Simulation summary

* the reaction Mo(N(CH3)2)4* → Mo(CH3NCH2)(N(CH3)2)3* + H* on Mo(110) precovered with 5.7 CH3 per nm², 1.75 nm² cell: harmonic transition-state theory on RPBE//rev-vdW-DF2 (remark: any barrier to entering the layer is left out; may be too fast, as any rise to the separated fragments isn't counted) decadic logarithm of the reactive sticking coefficient at 300 °C in the absence of blocking by the layer -44.4
* elementary step chd* → cyclo[CH2CHCHCHCHCH]* + H* on Ir(111) with coadsorbed CO at 5.8 per nm², 1.03 nm² cell, chd: 1,3-cyclohexadiene: harmonic transition-state theory on rev-vdW-DF2 (remark: this method missed its lab check on clean surfaces' barriers; the layer rearranges into a higher form than its reference, and a lower one may exist; any barrier to entering the layer is left out; may be too fast, as any rise to the separated fragments isn't counted) decadic logarithm of the reactive sticking coefficient at 300 °C in the absence of blocking by the layer 0.0
* dissociation of adsorbed O2 into 2 adsorbed O on Ru(10-15) precovered with 1.2 2,4-dimethylpentadienyl per nm², 1.69 nm² cell, dmpd: 2,4-dimethylpentadienyl: harmonic transition-state theory on RPBE//rev-vdW-DF2 (remark: any barrier to entering the layer is left out) decadic logarithm of the reactive sticking coefficient at 300 °C in the absence of blocking by the layer 0.0
* CH3CH(CH3)OH(ads) → CH3CH(CH2)OH(ads) + H(ads) on Rh(111) with 1.3 nm⁻² of preadsorbed hexafluoroacetylacetonate, 1.57 nm² cell, hfac: hexafluoroacetylacetonate: harmonic transition-state theory on RPBE//rev-vdW-DF2 (remark: any barrier to entering the layer is left out; may be too fast, as any rise to the separated fragments isn't counted) decadic logarithm of the reactive sticking coefficient at 300 °C in the absence of blocking by the layer -9.6